Calculated properties

Calculations on the W interstitial in Al₃InAs₄ [P4̄3m, no. 215] (ordered phase of the alloy) with HSE (remark: a lower state may be missing; spin-orbit coupling matters here, and is left out; less sure for a partly filled d or f shell; a charge may not be stable; this method missed its lab check) yield a transition level above valence band (+3/+2) of 0.13 eV and a transition level below conduction band (+3/+2) of 2.02 eV.

With binary-encounter-Bethe (BEB) theory on G0W0 levels//ωB97X-D3(BJ), we obtain for gaseous ZrHF3 (name: trifluorohydridozirconium) (remark: not checked against measurements) a peak total electron-impact ionization cross section of 7.85 Å² and an electron energy at the peak of the ionization cross section of 103 eV.

With optB88-vdW on rev-vdW-DF2 geometries, we obtain for an ordered monolayer of the carboxylic acid C9H18O2 (R-COOH → RCOO* + H*, R = octyl, H* on a surface anion) on bare α-Al2O3(1-102) (2.74 molecules per nm², 2 per cell) (remark: this kind of calculation missed its lab check; such changes were mostly too negative) a change in work function on coating (the step in the vacuum level, with no band bending) of -0.99 eV.

Calculations on an O vacancy with added H and F near the interface of monoclinic HfO2(001) on amorphous SiO2 (0.2 Å from interface 1, on the monoclinic HfO₂ side) with HSE (remark: one site in one model; the defect moves or rebonds away from this site; includes a wider rearrangement of the stack; not checked against measurements) yield a passivation reaction energy (negative if exothermic) exchanging atoms with H2 molecules and F2 molecules (Fermi level at mid-gap of monoclinic HfO2) of -2.96 eV and a passivation reaction energy (negative if exothermic) from HF (Fermi level at mid-gap of monoclinic HfO2) of -0.05 eV.

With r²SCAN, we obtain for an O atom (bonded to 1 In and 2 Ga; 3.04 Å from the defect) at two interstitial H from a split H2 (charge 0; as one H on metal and a hydroxyl; the metals nearest to either H are Zn at 1.6 Å, Zn at 1.9 Å, Ga at 2.3 Å, Zn at 2.5 Å and In at 2.7 Å) in In-Ga-Zn oxide (amorphous, 3:1:2 metal atomic ratio) (remark: such values missed their lab check; a learned potential made the glass; includes a lasting rearrangement of the glass) a quadrupole coupling C_Q of ¹⁷O of 4.98 MHz and a field-gradient asymmetry η of 0.74.

Calculations on a Cl atom (in Cl4W; bonded to W; one of 4 alike) of the adsorbed product of the step O-H* + O-WCl5* → (O)2WCl4* + HCl (earlier: WCl6 binds at O-H and loses Cl as HCl) on amorphous SiO2 with 4.1 OH per nm² (coverage 0.69 per nm²) with r2SCAN+rVV10 (remark: one small patch, and a learned potential made the glass; the surface is metastable, as it has a lower form; the product may have lower forms) yield a bond length Cl-W of 2.30 Å and a height above the adsorbate-free surface's top heavy atom of 2.1 Å.

Calculations on an In-on-P antisite defect in cubic indium phosphide [F4̄3m, no. 216] (total spin moment of 1 μB in the -1 charge state and 0 μB in the -2 charge state) with HISS yield a mass-weighted displacement ΔQ between the charge states (-1/-2) of 2.89 amu^½ Å and a largest displacement of an atom between the charge states (-1/-2) of 0.11 Å.

With PBEsol on rescaled r2SCAN geometries, we obtain for O trapped at a vacancy of Ni in NiSi [Pnma] (remark: not checked against measurements) a log10 of the vacancies per host atom needed to trap half of the O (100 °C) of -29.0, a log10 of the vacancies per host atom needed to trap half of the O (400 °C) of -16.1 and a log10 of the vacancies per host atom needed to trap half of the O (800 °C) of -10.1.